DFT results

Crystal & Symmetry & System & Method & Remark & Result \\
\hline
Al2B12CN13 & P1, triclinic & middle impurity pair & LDA & doubtful: it includes the strain energy of another functional's geometry & defect pairing energy (negative when pairing is favourable) -0.824 eV \\
cristobalite-type BPO4 & I-4, tetragonal & neutral native B interstitial, supercell of 30 atoms & HSE03 & - & calculated largest Eg near the Fermi energy 2.707 eV; calculated HOMO-LUMO gap 2.004 eV; total magnetization of the cell 1 Bohr magnetons; largest local spin magnetic moment μ_spin 0.385 Bohr magnetons \\